Crystal; Space group; Case; Method; Root-mean-square displacement of Ga along one axis at 0 K by r2SCAN+U [Å]; Root-mean-square displacement of Ga along one axis at 298 K by r2SCAN+U [Å]
GaCrO3; C2/c; element: Ga; harmonic phonons (r2SCAN+U, with PBEsol+U's Born charges); 0.0357; 0.062